1. BaSrZn2O2S2 (P3m1): MVS direction-averaged hole mass m_h (harmonic mean) 1.304 m_0